First-principles data

Ba2Au2Ag2SnGe3 (space group C2)
functional: PET-OMat-S (machine-learned potential)
G_Hill: 25.02 GPa
Hill-averaged Young's modulus: 65.40 GPa
highest Γ-point phonon frequency of the simulation cell: 178.3 cm⁻¹
Poisson's ratio (Voigt–Reuss–Hill average): 0.307
polycrystalline longitudinal sound velocity: 3.299 km s⁻¹
transverse acoustic velocity vT in polycrystalline form: 1.741 km s⁻¹

RbScGeCl6 (space group P312)
functional: DFT (PBEsol)
G_Hill: 5.41 GPa
Hill-averaged Young's modulus: 14.58 GPa
elastic stiffness c11: 31.18 GPa
elastic stiffness c12: 20.44 GPa
elastic stiffness c13: 10.81 GPa

Cs3KH4O4 (space group P1)
functional: SevenNet-0 (machine-learned potential)
G_Hill: 9.86 GPa
Hill-averaged Young's modulus: 25.61 GPa
highest Γ-point phonon frequency of the simulation cell: 3477 cm⁻¹
ΔH_mix relative to KHO (Cmc21) and CsHO (Cmc21): 14.09 meV/atom
Poisson's ratio (Voigt–Reuss–Hill average): 0.298
polycrystalline longitudinal sound velocity: 2.995 km s⁻¹

Ca₂LaNbO₆ (space group R3̄, No. 148)
functional: MACE-MPA-0+D3(BJ) (machine-learned potential)
G_Hill: 56.27 GPa
Hill-averaged Young's modulus: 146.6 GPa
elastic stiffness c11: 234.7 GPa
elastic stiffness c12: 109.2 GPa
elastic stiffness c13: 69.74 GPa
elastic stiffness c33: 173.4 GPa

Ga₅BN₆ (space group P3m1, No. 156)
functional: PET-OMAD-S (machine-learned potential)
G_Hill: 64.25 GPa
Hill-averaged Young's modulus: 173.9 GPa
elastic stiffness c11: 265.1 GPa
elastic stiffness c12: 205.7 GPa
elastic stiffness c13: 99.04 GPa
elastic stiffness c33: 440.4 GPa

Cs₂ZnCl₂F₃ (space group Cmmm, No. 65)
functional: SevenNet-l3i5 (machine-learned potential)
G_Hill: 9.39 GPa
Hill-averaged Young's modulus: 24.56 GPa
highest Γ-point phonon frequency of the simulation cell: 451.0 cm⁻¹
Poisson's ratio (Voigt–Reuss–Hill average): 0.307
polycrystalline longitudinal sound velocity: 2.948 km s⁻¹
transverse acoustic velocity vT in polycrystalline form: 1.556 km s⁻¹

Ta2HfSi3C6 (space group P3m1)
functional: MACE-MPA-0 (machine-learned potential)
G_Hill: 54.72 GPa
Hill-averaged Young's modulus: 148.3 GPa
elastic stiffness c11: 274.2 GPa
elastic stiffness c12: 115.6 GPa
elastic stiffness c13: 112.9 GPa
elastic stiffness c33: 309.6 GPa

CoAu₂In₂ (space group P3m1, No. 156)
functional: PET-OMat-S (machine-learned potential)
G_Hill: 22.09 GPa
Hill-averaged Young's modulus: 61.01 GPa
elastic stiffness c11: 113.3 GPa
elastic stiffness c12: 82.08 GPa
elastic stiffness c13: 58.07 GPa
elastic stiffness c33: 143.5 GPa

In2AlGaTe4 (space group C2)
functional: r2SCAN meta-GGA
G_Hill: 6.71 GPa
Hill-averaged Young's modulus: 16.09 GPa
Poisson's ratio (Voigt–Reuss–Hill average): 0.199
polycrystalline longitudinal sound velocity: 1.912 km s⁻¹
transverse acoustic velocity vT in polycrystalline form: 1.172 km s⁻¹
Debye characteristic temperature from elastic data: 117.1 K

Fe₃MnCo₂ (space group Cmmm, No. 65)
functional: PET-OMat-S (machine-learned potential)
G_Hill: 81.48 GPa
Hill-averaged Young's modulus: 202.6 GPa
Poisson's ratio (Voigt–Reuss–Hill average): 0.243
polycrystalline longitudinal sound velocity: 5.315 km s⁻¹
transverse acoustic velocity vT in polycrystalline form: 3.096 km s⁻¹
Debye characteristic temperature from elastic data: 458.6 K

CaRuCoAs₂ (space group I4̄m2, No. 119)
functional: MACE-MPA-0 (machine-learned potential)
remark: doubtful: it relaxed to a cell whose proportions differ from the given one's by over 8%
G_Hill: 29.04 GPa
Hill-averaged Young's modulus: 75.93 GPa
elastic stiffness c11: 160.8 GPa
elastic stiffness c12: 57.42 GPa
elastic stiffness c13: 46.51 GPa
elastic stiffness c33: 57.58 GPa

BaCdBiBr (space group R-3m)
functional: DFT (PBEsol)
G_Hill: 10.77 GPa
Hill-averaged Young's modulus: 29.00 GPa
elastic stiffness c11: 52.85 GPa
elastic stiffness c12: 26.90 GPa
elastic stiffness c13: 21.94 GPa
elastic stiffness c33: 39.69 GPa

La₂PdSi (space group Amm2, No. 38)
functional: SevenNet-0 (machine-learned potential)
G_Hill: 14.75 GPa
Hill-averaged Young's modulus: 41.01 GPa
Poisson's ratio (Voigt–Reuss–Hill average): 0.391
polycrystalline longitudinal sound velocity: 3.554 km s⁻¹
transverse acoustic velocity vT in polycrystalline form: 1.507 km s⁻¹
Debye characteristic temperature from elastic data: 170.4 K

CsNO3 (space group R3m)
functional: SevenNet-0 (machine-learned potential)
G_Hill: 6.11 GPa
Hill-averaged Young's modulus: 16.23 GPa
elastic stiffness c11: 26.15 GPa
elastic stiffness c12: 12.46 GPa
elastic stiffness c13: 12.17 GPa
elastic stiffness c33: 18.14 GPa

Ta₅Mo (space group P3̄m1, No. 164)
functional: SevenNet-0 (machine-learned potential)
G_Hill: 18.77 GPa
Hill-averaged Young's modulus: 54.64 GPa
elastic stiffness c11: 231.7 GPa
elastic stiffness c12: 195.6 GPa
elastic stiffness c13: 190.0 GPa
elastic stiffness c33: 223.7 GPa

InGaV₂O₈ (space group C2/m, No. 12)
functional: DFT (PBEsol)
G_Hill: 49.89 GPa
Hill-averaged Young's modulus: 126.8 GPa
Poisson's ratio (Voigt–Reuss–Hill average): 0.271
polycrystalline longitudinal sound velocity: 5.882 km s⁻¹
transverse acoustic velocity vT in polycrystalline form: 3.297 km s⁻¹

YSc₃Ga₂N₆ (space group P2/m, No. 10)
functional: SevenNet-0+D3(BJ) (machine-learned potential)
G_Hill: 108.6 GPa
Hill-averaged Young's modulus: 279.9 GPa
Poisson's ratio (Voigt–Reuss–Hill average): 0.288
polycrystalline longitudinal sound velocity: 8.196 km s⁻¹
transverse acoustic velocity vT in polycrystalline form: 4.470 km s⁻¹
Debye characteristic temperature from elastic data: 659.8 K

MoCu₂Ni (space group P4/mmm, No. 123)
functional: MACE-MPA-0 (machine-learned potential)
remark: doubtful: it relaxed to a cell whose proportions differ from the given one's by over 8%
G_Hill: 37.67 GPa
Hill-averaged Young's modulus: 104.6 GPa
elastic stiffness c11: 192.8 GPa
elastic stiffness c12: 171.5 GPa
elastic stiffness c13: 131.1 GPa
elastic stiffness c33: 172.0 GPa

RbCdYF₆ (space group P312, No. 149)
functional: SevenNet-0 (machine-learned potential)
G_Hill: 10.12 GPa
Hill-averaged Young's modulus: 26.45 GPa
elastic stiffness c11: 49.88 GPa
elastic stiffness c12: 28.84 GPa
elastic stiffness c13: 12.36 GPa
elastic stiffness c33: 23.12 GPa

HfSe₅ (space group Cmcm, No. 63)
functional: PET-OMAD-S+D3(BJ) (machine-learned potential)
G_Hill: 19.44 GPa
Hill-averaged Young's modulus: 49.87 GPa
highest Γ-point phonon frequency of the simulation cell: 283.5 cm⁻¹
Poisson's ratio (Voigt–Reuss–Hill average): 0.283

ZrPbO₄ (space group I4̄m2, No. 119)
functional: SevenNet-l3i5 (machine-learned potential)
G_Hill: 26.24 GPa
Hill-averaged Young's modulus: 74.02 GPa
elastic stiffness c11: 224.1 GPa
elastic stiffness c12: 90.27 GPa
elastic stiffness c13: 113.6 GPa
elastic stiffness c33: 165.9 GPa

Au4Al3 (space group I4/mmm)
functional: PET-OMat-S (machine-learned potential)
G_Hill: 26.58 GPa
Hill-averaged Young's modulus: 73.76 GPa
Poisson's ratio (Voigt–Reuss–Hill average): 0.388

InGaAl3As5 (space group R3m)
functional: PET-MAD-S 1.6 (machine-learned potential)
G_Hill: 36.58 GPa
Hill-averaged Young's modulus: 92.22 GPa
elastic stiffness c11: 118.7 GPa
elastic stiffness c12: 40.17 GPa
elastic stiffness c13: 31.84 GPa
elastic stiffness c33: 132.8 GPa

CaCo₂Si₂N (space group I4/mmm, No. 139)
functional: MACE-MPA-0 (machine-learned potential)
G_Hill: 63.45 GPa
Hill-averaged Young's modulus: 163.5 GPa
elastic stiffness c11: 167.3 GPa
elastic stiffness c12: 84.56 GPa
elastic stiffness c13: 103.6 GPa
elastic stiffness c33: 292.6 GPa

BaMgGa (space group P4/nmm, No. 129)
functional: MACE-MPA-0 (machine-learned potential)
G_Hill: 13.73 GPa
Hill-averaged Young's modulus: 34.61 GPa
elastic stiffness c11: 44.18 GPa
elastic stiffness c12: 13.64 GPa
elastic stiffness c13: 17.88 GPa
elastic stiffness c33: 31.45 GPa

InAlAsBi (space group P4̄m2, No. 115)
functional: DFT (PBEsol)
G_Hill: 22.03 GPa
Hill-averaged Young's modulus: 57.47 GPa
elastic stiffness c11: 83.25 GPa
elastic stiffness c12: 26.38 GPa
elastic stiffness c13: 38.02 GPa
elastic stiffness c33: 69.89 GPa

Cd₃Hg₂Te₅ (space group R3m, No. 160)
functional: PET-MAD-S 1.6+D3(BJ) (machine-learned potential)
G_Hill: 9.99 GPa
Hill-averaged Young's modulus: 27.69 GPa
elastic stiffness c11: 58.25 GPa
elastic stiffness c12: 33.63 GPa
elastic stiffness c13: 29.11 GPa
elastic stiffness c33: 64.02 GPa

GeSb2Se4 (space group R-3m)
functional: DFT-LDA
G_Hill: 33.91 GPa
Hill-averaged Young's modulus: 83.09 GPa
elastic stiffness c11: 111.2 GPa
elastic stiffness c12: 27.77 GPa
elastic stiffness c13: 31.27 GPa
elastic stiffness c33: 63.84 GPa

PbSn3Te4 (space group Cmmm)
functional: DFT-LDA
G_Hill: 31.52 GPa
Hill-averaged Young's modulus: 77.75 GPa
Poisson's ratio (Voigt–Reuss–Hill average): 0.234
polycrystalline longitudinal sound velocity: 3.548 km s⁻¹
transverse acoustic velocity vT in polycrystalline form: 2.092 km s⁻¹
Debye characteristic temperature from elastic data: 219.8 K

TaNb₃Au (space group Cmmm, No. 65)
functional: PET-OMat-S (machine-learned potential)
G_Hill: 36.20 GPa
Hill-averaged Young's modulus: 101.3 GPa
highest Γ-point phonon frequency of the simulation cell: 213.9 cm⁻¹
ΔH_mix relative to Ta₄Au (Fmmm) and Nb₄Au (Fmmm): -5.387 meV/atom
Poisson's ratio (Voigt–Reuss–Hill average): 0.399
polycrystalline longitudinal sound velocity: 4.238 km s⁻¹

InAl₂NAs₂ (space group I4̄m2, No. 119)
functional: SevenNet-0 (machine-learned potential)
G_Hill: 13.95 GPa
Hill-averaged Young's modulus: 39.62 GPa
elastic stiffness c11: 122.3 GPa
elastic stiffness c12: 78.31 GPa
elastic stiffness c13: 71.18 GPa
elastic stiffness c33: 82.48 GPa

YScNi₂Al₄ (space group Amm2, No. 38)
functional: MACE-MPA-0 (machine-learned potential)
G_Hill: 57.67 GPa
Hill-averaged Young's modulus: 141.9 GPa
Poisson's ratio (Voigt–Reuss–Hill average): 0.231
polycrystalline longitudinal sound velocity: 6.085 km s⁻¹
transverse acoustic velocity vT in polycrystalline form: 3.601 km s⁻¹
Debye characteristic temperature from elastic data: 464.0 K